First-principles data

L12-ordered AgAu3 (spin-orbit: if heavy) was studied in Eliashberg theory (on r²SCAN's linear response, with PBEsol's spin-orbit correction), where its T_c (iso. Eliashberg, r2SCAN, incl. any SOC correction) equals 0.0 K, its r2SCAN superconducting critical temperature from the anisotropic Eliashberg equations with any spin–orbit coupling (SOC) correction applied equals 0.0 K, its r2SCAN e-ph coupling parameter λ (incl. SOC correction, if any) equals 0.22, its r2SCAN logarithmically averaged phonon energy ħω_log, with the spin-orbit coupling correction if any equals 8.6 meV, its Sommerfeld constant from r2SCAN with any spin-orbit coupling correction included equals 3.20 mJ/(mol K²) and its λ × mean-squared phonon energy equals 23 meV².
Y2Tc3Si [P63/mmc] (spin-orbit: if heavy) was studied in isotropic Eliashberg theory in r²SCAN, where its T_c (iso. Eliashberg, r2SCAN, incl. any SOC correction) equals 1.3 K.